{"formula": "a-InGaZnO4 cooled at a rate of 270 × 10¹² K/s", "case": "O atom (of those within 4 Å) whose 1s level changes most at an O vacancy (charge +2)", "xc": "LAK with a full core hole on r²SCAN geometries", "remark": "such values missed their lab check; a learned potential made the glass; some sites aren't minima in HSE06; some sites include a lasting rearrangement of the glass", "O K-edge XAS centroid (528–548 eV, 1 eV broadening, calibrated to the measured ZnO peak, averaged over 16 sites) [eV]": 538.51, "O K-edge absorption centroid (528–548 eV, 1 eV broadening, calibrated to the measured ZnO peak, minimum over 16 sites) [eV]": 538.05, "normalized first moment of the O K-edge XAS over 528–548 eV (1 eV broadening, energy axis aligned to the experimental ZnO peak, highest of 16 sites) [eV]": 538.80, "site-to-site scatter of the normalized first moment of the O K-edge absorption spectrum (1σ, 16 sites) [eV]": 0.23, "mean O K-edge absorption centroid energy of the 3 O atoms bonded to 1 In and 2 Ga (window 528–548 eV, broadening 1 eV, energy scale calibrated to the measured peak of ZnO) [eV]": 538.43, "mean O K-edge centroid energy for O bonded to 1 In, 1 Ga and 2 Zn (4 sites, 528–548 eV window, 1 eV broadening, calibrated against the experimental ZnO peak) [eV]": 538.44}